Simulation summary

| crystal | case | theory | remark | result |
|---|---|---|---|---|
| an extra Be atom in amorphous Ni50Zr50 | relaxed from the largest voids, mean over sites | PBEsol on r²SCAN geometries | the same calculation in r2SCAN missed its lab check; a learned potential made the glass; other atoms move most in some hops; single hops understate the barrier to diffusion | minimum single-hop barrier 0.64 eV |
| an extra Zn atom in amorphous Ru37Ta37N26 | relaxed from the largest voids, mean over sites | PBEsol on r²SCAN geometries | the same calculation in r2SCAN missed its lab check; a learned potential made the glass; single hops understate the barrier to diffusion | minimum single-hop barrier 1.07 eV; insertion energy at the transition state of the easiest hop, with respect to bulk Zn 2.00 eV |
| Re_i in amorphous Ni55W45 | relaxed from the largest voids, mean over sites | PBEsol on r²SCAN geometries | the same calculation in r2SCAN missed its lab check; a learned potential made the glass; other atoms move most in some hops; single hops understate the barrier to diffusion | minimum single-hop barrier 2.67 eV |
| an extra V atom in amorphous WSi2 | relaxed from the largest voids, mean over sites | RPBE on r²SCAN geometries | the same calculation in r2SCAN missed its lab check; a learned potential made the glass; single hops understate the barrier to diffusion | minimum single-hop barrier 1.30 eV; insertion energy at the transition state of the easiest hop, with respect to bulk V 0.69 eV |
| Ti_i in amorphous Ta39Al14N47 | relaxed from the largest voids, mean over sites | RPBE on r²SCAN geometries | the same calculation in r2SCAN missed its lab check; a learned potential made the glass; some hops end in hardly any well; single hops understate the barrier to diffusion | minimum single-hop barrier 1.31 eV; insertion energy at the transition state of the easiest hop, with respect to bulk Ti 1.42 eV |
| Hf_i in amorphous Ti47N33O20 | relaxed from the largest voids, mean over sites | PBEsol on r²SCAN geometries | the same calculation in r2SCAN missed its lab check; a learned potential made the glass; single hops understate the barrier to diffusion | minimum single-hop barrier 1.64 eV; insertion energy at the transition state of the easiest hop, with respect to bulk Hf 0.61 eV |
| Ge_i in amorphous W36Si14N50 | relaxed from the largest voids, mean over sites | PBEsol on r²SCAN geometries | the same calculation in r2SCAN missed its lab check; a learned potential made the glass; the glass settled further at some sites; single hops understate the barrier to diffusion | minimum single-hop barrier 1.08 eV; insertion energy at the transition state of the easiest hop, with respect to bulk Ge 1.39 eV |
| P_i in amorphous Ta50C25N25 | relaxed from the largest voids, mean over sites | RPBE on r²SCAN geometries | the same calculation in r2SCAN missed its lab check; a learned potential made the glass; other atoms move most in some hops; some hops don't start from their lowest state; the glass settled further at some sites; single hops understate the barrier to diffusion | minimum single-hop barrier 1.68 eV; insertion energy at the transition state of the easiest hop, with respect to bulk P 2.10 eV |
| Pt_i in amorphous W4N | relaxed from the largest voids, mean over sites | RPBE on r²SCAN geometries | the same calculation in r2SCAN missed its lab check; a learned potential made the glass; some hops end in hardly any well; other atoms move most in some hops; the glass settled further at some sites; single hops understate the barrier to diffusion | minimum single-hop barrier 2.05 eV; insertion energy at the transition state of the easiest hop, with respect to bulk Pt 1.41 eV |
| Bi_i in amorphous ZrB2 | relaxed from the largest voids, mean over sites | r2SCAN | this method missed its lab check; a learned potential made the glass; some hops end in hardly any well; single hops understate the barrier to diffusion | minimum single-hop barrier 3.31 eV; insertion energy at the transition state of the easiest hop, with respect to bulk Bi 6.41 eV |
| K_i in amorphous W4N | relaxed from the largest voids, mean over sites | PBEsol on r²SCAN geometries | the same calculation in r2SCAN missed its lab check; a learned potential made the glass; single hops understate the barrier to diffusion | minimum single-hop barrier 3.34 eV; insertion energy at the transition state of the easiest hop, with respect to bulk K 7.63 eV |
| an extra Sn atom in amorphous Ni50Ta50 | relaxed from the largest voids, mean over sites | RPBE on r²SCAN geometries | the same calculation in r2SCAN missed its lab check; a learned potential made the glass; some hops end in hardly any well; single hops understate the barrier to diffusion | minimum single-hop barrier 1.54 eV |
| Be_i in amorphous Ta50N32O18 | relaxed from the largest voids, mean over sites | r2SCAN | this method missed its lab check; a learned potential made the glass; single hops understate the barrier to diffusion | minimum single-hop barrier 1.08 eV; insertion energy at the transition state of the easiest hop, with respect to bulk Be 0.22 eV |
| an extra B atom in amorphous Zr41Si11N48 | relaxed from the largest voids, mean over sites | PBEsol on r²SCAN geometries | the same calculation in r2SCAN missed its lab check; a learned potential made the glass; single hops understate the barrier to diffusion | minimum single-hop barrier 1.13 eV; insertion energy at the transition state of the easiest hop, with respect to bulk B 1.46 eV |
| K_i in amorphous W36Si14N50 | relaxed from the largest voids, mean over sites | RPBE on r²SCAN geometries | the same calculation in r2SCAN missed its lab check; a learned potential made the glass; the glass settled further at some sites; other atoms move most in some hops; single hops understate the barrier to diffusion | minimum single-hop barrier 2.43 eV; insertion energy at the transition state of the easiest hop, with respect to bulk K 2.96 eV |
| Ge_i in amorphous Cu50Zr50 | relaxed from the largest voids, mean over sites | RPBE on r²SCAN geometries | the same calculation in r2SCAN missed its lab check; a learned potential made the glass; other atoms move most in some hops; single hops understate the barrier to diffusion | minimum single-hop barrier 0.70 eV |